First-principles data

Calculations on rhombohedral intermetallic CoPd2Ni4 [R3m] with EAM (force field) (remark: without LO-TO splitting) yield a highest-frequency Γ mode without LO–TO splitting of 298 cm⁻¹.
Calculations on rhombohedral lithium indium bismuth bromide (Li2InBiBr6) [R-3] with MACE-MPA-0 (machine-learned potential) yield a bulk elastic modulus of 14 GPa.
With LAK, we obtain for BaSrScBiO6 [R3] an electron band mass of 0.61 m_e.
With HSE12s+SOC, we obtain for orthorhombic intermetallic Zn2GaMg [Pmma] (ε = +2% along [001], all other strain components zero) a density of states N(E) averaged over approximately EF ± 0.2 eV of 0.277 states/eV per atom.
With r²SCAN-L, we obtain for monoclinic BaAsTe2F [C2/m] (remark: doubtful: it includes the strain energy of another functional's geometry) a ΔHf of -1.6 eV/atom.
Calculations on monoclinic intermetallic OsRuRh8 [P2/m] ((100) plane strained biaxially by -3%, remaining dimensions unchanged) with r²SCAN (remark: doubtful: the average over energy may be far from the value at the Fermi level itself, and can even change the other way) yield a density of states N(E) averaged over approximately EF ± 0.2 eV of 1.037 states/eV per atom.
Calculations on Sn4PbHgSe6 [C2/m] with TPSS yield a spectral reflectance at 589 nm of 58.68 %, a refractive index at a wavelength of 589 nm of 5.021, an extinction coefficient at 589 nm of 3.515, a refractive index at a wavelength of 193 nm of 1.183 and an extinction coefficient at 193 nm of 1.469.
Calculations on MoWCo4Ni2 [Cmmm] (+2.4% biaxial strain in the (010) plane, other dimensions held) with r²SCAN yield a mean nearest-neighbour distance of 2.544 angstrom, a shortest center-to-vertex distance in the Mo coordination polyhedron of 2.545 angstrom and a longest Mo–neighbour distance in the first coordination sphere of 2.613 angstrom.